4H-silicon carbide, carbon-site chlorine complexed with silicon-site scandium (Cl_C–Sc_Si), 4H polytype, charge -1, spin 1/2, on the hexagonal site of C and the quasi-cubic site of Si, about C1 symmetry, nucleus: C with 4 Si at 1.83 to 1.90 Å, 1.83 Å from the atom with the most spin by PBEsol on HSE06 geometries => ¹³C Fermi contact term a 26.6 MHz, ¹³C anisotropic hyperfine parameter b (A∥ = a + 2b) 1.57 MHz, site spin magnetisation (Voronoi-cell integration) 0.029 electrons
diamond (carbon), substitutional beryllium dopant complexed with a substitutional nitrogen dopant (Be_C–N_C), charge 0, spin 1/2, about Cs symmetry, nucleus: C with 3 C at 1.49 to 1.51 Å and 1 Be at 1.77 Å, with the most spin by HSE06 hybrid DFT => ¹³C Fermi contact term a 88.4 MHz, ¹³C anisotropic hyperfine parameter b (A∥ = a + 2b) 44.7 MHz, site spin magnetisation (Voronoi-cell integration) 0.365 electrons, l = 0 projected spin population in the atom's PAW sphere 0.020 electrons, integrated p spin density inside the atomic PAW sphere 0.242 electrons
monoclinic hafnium oxide (P21/c, monoclinic), oxygen-site carbon complexed with oxygen-site sulfur (C_O–S_O), charge -1, spin 1/2, on the O site with 4 Hf at a mean 2.20 Å and the O site with 3 Hf at a mean 2.08 Å, about C1 symmetry, nucleus: C with 4 Hf at 2.17 to 2.26 Å and 1 S at 2.39 Å, part of the defect and with the most spin by r2SCAN on HSE06 geometries (remark: this charge is never the stable one; in a test radical the isotropic part was over 25% off the all-electron value) => ¹³C Fermi contact term a 83.2 MHz, ¹³C anisotropic hyperfine parameter b (A∥ = a + 2b) 46.9 MHz